Simulation summary

With LDA, we obtain for orthorhombic perovskite NdScO3 a static dielectric constant κ (at 0 K) of 24.

Calculations on orthorhombic NaTaO3 [#62] with GGA-PBEsol (remark: the same calculation in r2SCAN+rVV10 missed its lab check; the soft mode is very sensitive to the pseudopotentials) yield a static dielectric constant κ (at 0 K) of 170.

Calculations on anatase-type SnO2 with LDA (remark: the same calculation in r2SCAN+rVV10 missed its lab check) yield a static dielectric constant κ (at 0 K) of 9.

With GGA-PBEsol, we obtain for Ca4Sn3O10 [#14] (remark: the Ruddlesden-Popper cell can't hold tilts that may lower it) a static dielectric constant κ (at 0 K) of 15.

Calculations on Sr2ZrO4 [#138] with r²SCAN+rVV10 with PBEsol's Born charges and ε∞ yield a static dielectric constant κ (at 0 K) of 22.

Calculations on anatase TiO2 [I41/amd] with LDA (remark: the same calculation in r2SCAN+rVV10 missed its lab check) yield a static dielectric constant κ (at 0 K) of 45.